Calculated properties

Rb2TlAsO4 (Imm2)
functional: r2SCAN+D3(BJ)-ATM
remark: doubtful
m_h* (harmonic average over directions): 1.435 mₑ

Sr4Se2BrCl3 (Cm)
functional: DFT-PBEsol
remark: doubtful
m_h* (harmonic average over directions): 0.935 mₑ

Ba5V4O15 (P-3m1)
functional: DFT-r2SCAN
m_h* (harmonic average over directions): 1.353 mₑ

FrPtH (Cmcm)
functional: BEEF-vdW
remark: doubtful
m_h* (harmonic average over directions): 0.875 mₑ